First-principles data

DFT-LDA predicts that substitutional vanadium on the tungsten site (next to 6 S) in trigonal S₃SeW₂ (space group P3m1, no. 156) (+1% biaxial strain in the (0001) plane, 1/8 doping) (remark: doubtful: it includes the strain energy of another functional's geometry) has a substitutional energy of -0.38 eV. DFT (PBE) predicts that substitutional tungsten on the tantalum site (WTa) (site 1 of 2) in monoclinic LaO₈Ta₂Y (space group P2, no. 3) (1 of 4 replaced) (remark: doubtful: it includes the strain energy of another functional's geometry) has a substitutional energy of 3.61 eV. PBE+D3 predicts that substitutional chlorine on the oxygen site (ClO) (next to 1 Cd and 3 Sn) in monoclinic CdO₃Sn₂ (space group C2/m, no. 12) (1 of 18 replaced) (remark: doubtful: it includes the strain energy of another functional's geometry) has a substitutional energy of 1.97 eV. MACE-MPA-0 (machine-learned potential) gives substitutional zinc on the aluminum site (ZnAl) (site 2 of 2) in triclinic Al₂GaInSb₄ (space group P1, no. 1) (1 of 8 replaced) a substitutional energy of 0.13 eV. DFT (PBEsol) predicts that substitutional titanium on the bismuth site (TiBi) (site 1 of 2) in rhombohedral AlBi₂FeO₆ (space group R3, no. 146) (1 of 8 replaced) has a substitutional energy of -3.43 eV. DFT (PBE) predicts that Cd substituting for Al (site 1 of 2) in Ga3AlAs4 (space group Cm) (1 in 4) (remark: doubtful: it includes the strain energy of another functional's geometry) has a substitutional energy of 1.35 eV. DFT (PBE) gives substitutional sulfur on the arsenic site (SAs) (site 1 of 3) in monoclinic As₅Nb₆P (space group C2, no. 5) (1 of 15 replaced) (remark: doubtful: it includes the strain energy of another functional's geometry) a substitutional energy of -0.69 eV. vdW-DF-C09 predicts that Y substituting for Mg in MgZnO2 (space group Pmc21) (1 in 8) (remark: doubtful: it includes the strain energy of another functional's geometry) has a substitutional energy of -0.79 eV. PET-OMAD-S (machine-learned potential) gives substitutional zinc on the gold site (ZnAu) (13-fold site) in cubic Au₅Cd₈ (space group I4̄3m, no. 217) (1 of 10 replaced) a substitutional energy of 0.32 eV. DFT (PBEsol) predicts that Hg substituting for Ga in GaAlP2 (space group P-4m2) (1 in 8) (remark: doubtful) has a substitutional energy of 1.87 eV. PET-MAD-S 1.6 (machine-learned potential) predicts that substitutional fluorine on the nitrogen site (FN) (site 3 of 3) in triclinic CN₂Ti₃ (space group P1̄, no. 2) (1 of 12 replaced) has a substitutional energy of -0.77 eV. LAK predicts that substitutional selenium on the phosphorus site (SeP) in rhombohedral HgNa₄P₂ (space group R3̄m, no. 166) (1 of 8 replaced) (remark: doubtful: it includes the strain energy of another functional's geometry) has a substitutional energy of -0.47 eV. r2SCAN meta-GGA predicts that substitutional phosphorus on the carbon site (PC) in α-CTa₂ (space group P3̄m1, no. 164) (1 of 9 replaced) has a substitutional energy of 2.02 eV. rev-vdW-DF2 predicts that substitutional antimony on the tin site (SbSn) in orthorhombic Ge₇Sn (space group Pmm2, no. 25) (1 of 4 replaced) (remark: doubtful: it includes the strain energy of another functional's geometry) has a substitutional energy of 0.33 eV. SevenNet-0 (machine-learned potential) gives substitutional fluorine on the oxygen site (FO) in cubic AlHO₂ (space group Pa3̄, no. 205) (1 of 16 replaced) a substitutional energy of 0.19 eV. PET-OMat-S (machine-learned potential) predicts that substitutional germanium on the indium site (GeIn) in rhombohedral AlInO₃ (space group R32, no. 155) (1 of 8 replaced) has a substitutional energy of 0.85 eV.